Simulation summary

According to r2SCAN, ScAl3N4 (space group Amm2) has a lowest Γ-point phonon frequency excluding acoustic modes (imaginary reported as negative) of 180.1 1/cm, an isotropic average of the lattice thermal conductivity tensor at room temperature of 86.21 W/m-K and a lattice thermal conductivity (κ_xx + κ_yy + κ_zz)/3 at room temperature with one isotope per element of 86.28 W/m-K. At the PBEsol level, B8P3As4Sb (space group No. 6) (remark: doubtful) shows a total (electronic + ionic) dielectric constant of 10.2.